LaTaNbIr2 (F222)
functional: DFT (PBEsol)
mean atomic volume: 20.8 Å3/atom